When Sr2Cu2TeSF2 [P4mm] is calculated with r²SCAN, the highest polar longitudinal optical phonon frequency is 377 cm⁻¹.
When Sr2CdWO6 [P21/c] is calculated with r²SCAN, the highest polar longitudinal optical phonon frequency is 729 cm⁻¹.
When CaAgRhF6 [P42nm] is calculated with r²SCAN (remark: has imaginary modes), the highest polar longitudinal optical phonon frequency is 561 cm⁻¹.
When SrCr2O4 [Pmmn] is calculated with r²SCAN+U and HSE06, the highest polar longitudinal optical phonon frequency is 696 cm⁻¹.
We ran r²SCAN on Na2Mg2RuH8 [Pbam] and found that its highest polar longitudinal optical phonon frequency is 1754 cm⁻¹.
We ran r²SCAN on Sr2FeH6 [Fm-3m] and found that its highest polar longitudinal optical phonon frequency is 1567 cm⁻¹.
We ran r²SCAN+U and PBEsol+U on NiGa2O4 (nickel gallate) [P4122] and found that its highest polar longitudinal optical phonon frequency is 713 cm⁻¹.
We ran r²SCAN on Cs2PaF7 [C2/c] and found that its highest polar longitudinal optical phonon frequency is 539 cm⁻¹.
When NbF4 (niobium tetrafluoride) [I4/mmm] is calculated with r²SCAN+rVV10 and HSE06, the highest polar longitudinal optical phonon frequency is 767 cm⁻¹.
When BiGa2Al(BO3)4 [C2] is calculated with r²SCAN, the highest polar longitudinal optical phonon frequency is 1441 cm⁻¹.
When Mn2GaCr3S8 [R-3m] is calculated with r²SCAN and PBEsol+U, the highest polar longitudinal optical phonon frequency is 381 cm⁻¹.
We ran r²SCAN and r²SCAN+rVV10 on InS [P-6m2] and found that its highest polar longitudinal optical phonon frequency is 316 cm⁻¹.
We ran r²SCAN on Na2UO4 (sodium monouranate) [Pbam] and found that its highest polar longitudinal optical phonon frequency is 795 cm⁻¹.
When SiP [C2/m] is calculated with r²SCAN and r²SCAN+rVV10, the highest polar longitudinal optical phonon frequency is 547 cm⁻¹.
We ran r²SCAN on Ba2BiVO6 [Cmc21] and found that its highest polar longitudinal optical phonon frequency is 867 cm⁻¹.
When SrGeOSe2 [P212121] is calculated with r²SCAN, the highest polar longitudinal optical phonon frequency is 801 cm⁻¹.
We ran r²SCAN+U and HSE06 on monoclinic double perovskite Lu2NiMnO6 and found that its highest polar longitudinal optical phonon frequency is 695 cm⁻¹.
We ran r²SCAN and r²SCAN+rVV10 on GeS (germanium monosulfide) [Imm2] and found that its highest polar longitudinal optical phonon frequency is 339 cm⁻¹.
When Bi2Cu2O2TeSe [P4mm] is calculated with r²SCAN, the highest polar longitudinal optical phonon frequency is 473 cm⁻¹.
When Ta3AsP6O24 [R3] is calculated with r²SCAN, the highest polar longitudinal optical phonon frequency is 1259 cm⁻¹.
When Cu3GeO4 [Pmn21] is calculated with PBEsol+U, the highest polar longitudinal optical phonon frequency is 742 cm⁻¹.
We ran r²SCAN on SbO(AsO4) [C2/c] and found that its highest polar longitudinal optical phonon frequency is 962 cm⁻¹.
When ZrGe2O6 [P-31m] is calculated with r²SCAN, the highest polar longitudinal optical phonon frequency is 776 cm⁻¹.
We ran r²SCAN on MgTiTeO6 [P-31c] and found that its highest polar longitudinal optical phonon frequency is 760 cm⁻¹.